compound, system, method, remark, quadrupole coupling C_Q of ⁷¹Ga [MHz]
amorphous Ga2O3, "Ga atom (bonded to 4 O; to 5 O without the defect; 2.78 Å from the defect) at interstitial H (charge -1; as a hydroxyl; nearest metals Ga at 2.6 Å, Ga at 2.6 Å, Ga at 2.8 Å, Ga at 2.9 Å and Ga at 3.1 Å)", LAK on r²SCAN geometries, "such values missed their lab check; a learned potential made the glass; metals trap two of the electrons, and in HSE06 such forms are almost never as stable as charge +1; includes a lasting rearrangement of the glass", 26.1